Simulation summary

PrNaTe2 in Fd-3m, #227 was studied in r2SCAN+rVV10 shifted to the HSE06 gap (remark: 4f levels left out), where its long-wavelength index of refraction equals 2.66, its high-frequency dielectric constant equals 7.08, its refractive index n (λ = 589 nm) equals 3.10, its direct-transition absorption onset at α = 1 × 10⁴ cm⁻¹ equals 2.30 eV, its calculated absorption onset relative to the band gap equals 0.67 eV and its direct-transition absorption onset at α = 10 × 10⁴ cm⁻¹ equals 2.60 eV.

BaCu2Si in P63/mmc was studied in r2SCAN, where its NN Cu–Si separation equals 2.43 Å and its NN Ba–Cu separation equals 3.14 Å.

Within r2SCAN, Rh4FeY2B4 in Fmmm, #69 is found to have a DOS at the Fermi level of 0.18 per eV per atom.

Within r2SCAN, PdHoGe in Pmmn, #59 is found to have a resistivity–mean free path product along the worst axis of 40.7 ×10⁻¹⁶ Ω m².

Na2UP2O8 in P-3, #147 was studied in r2SCAN+U, where its spontaneous magnetization equals 0.12 T.

Within r2SCAN, ZnSe3O9 in Cc, #9 is found to have a m* of holes at 6° from the a-axis of 6.1 m0, a hole mass along the b-axis of 14 m0 and an effective hole mass along a direction tilted 6° from the normal to the a–b plane of 36 m0.

AlFe5Hf4 in P4/mmm, #123 was studied in r2SCAN, where its imaginary part of the interband dielectric function at 0.5 eV equals 44, its imaginary part of the interband dielectric function at 0.75 eV equals 36, its imaginary part of the interband dielectric function at 1 eV equals 34, its imaginary part of the interband dielectric function at 1.25 eV equals 30, its imaginary part of the interband dielectric function at 1.5 eV equals 25 and its imaginary part of the interband dielectric function at 2 eV equals 20.

Within r2SCAN, Y2GaS in Cmcm is found to have a 4d-projected electron count per Y site in the occupied bands of 2.1, a centroid of the occupied Y 4d PDOS (EF = 0) of -2.65 eV, a 4s-projected electron count per Ga site in the occupied bands of 1.1, a centroid of the occupied Ga 4s PDOS (EF = 0) of -6.28 eV, a 4p-projected electron count per Ga site in the occupied bands of 2.4 and a centroid of the occupied Ga 4p PDOS (EF = 0) of -1.91 eV.